Simulation summary

clean Mo(110), surface Mo atom (bonded to 10 Mo, and to C of the adsorbate; level with the adsorbate-free surface's top heavy atom) beside intact adsorbed HCOOH, adsorbed at an areal density of 0.89/nm²
functional: r²SCAN+rVV10
minimum Mo–Mo bond length: 2.66 Å
longest Mo–Mo bond length: 3.30 Å
substrate–adsorbate bond distance d(Mo–C): 2.20 Å